Simulation summary

rhombohedral ScBiAl₂O₆ (R3) was studied in vdW-DF2, where its volume equals 11.4 Å³/atom. Nb2V3Al (R-3m) was studied in DFT-LDA, where its volume equals 14.6 Å³/atom. Within DFT-LDA, cubic La₃AlO (Pm3̄m) is found to have a volume of 23.9 Å³/atom. monoclinic Rb₂PbCd₂Se₄ (C2/m) was studied in HSE06 hybrid DFT, where its volume equals 32.0 Å³/atom. Within GFN1-xTB (tight binding), monoclinic ZrMoS₄ (Pm) (remark: doubtful: it relaxed to a cell whose proportions differ from the given one's by over 8%) is found to have a volume of 19.4 Å³/atom. Within MACE-MPA-0 (machine-learned potential), Na2MgZrSe4 (P2/m) (+0.5% biaxial strain in the (010) plane) is found to have a volume of 23.8 Å³/atom. tetragonal Y₂AsO₂ (I4/mmm) was studied in HSE06 hybrid DFT, where its volume equals 18.2 Å³/atom. Within N12, VMoP2 (Pmc21) is found to have a volume of 13.2 Å³/atom. tetragonal AgIrZn₂ (I4̄m2) was studied in DFT-LDA, where its volume equals 13.9 Å³/atom. Within optB86b-vdW, monoclinic In₄AlSb₃P₂ (Cm) is found to have a volume of 30.2 Å³/atom. Within SCAN+rVV10, triclinic Ta₄As₃P₅ (P1) is found to have a volume of 16.4 Å³/atom. Within DFT (PBEsol), CdHgSTe (Pmm2) (+1.6% biaxial strain in the (001) plane) is found to have a volume of 29.5 Å³/atom. tetragonal TiSi₄C₅ (I4̄m2) was studied in PET-OMAD-S (machine-learned potential), where its volume equals 10.9 Å³/atom. rhombohedral CaCd₂Zn₂Te₅ (R3m) was studied in DFT-LDA, where its volume equals 32.3 Å³/atom. Within DFT (PBEsol), Sr2LaFeRu2O9 (P-3m1) is found to have a volume of 12.0 Å³/atom. rhombohedral CuIrS₂ (R3̄m) was studied in PET-OMat-S (machine-learned potential), where its volume equals 18.7 Å³/atom.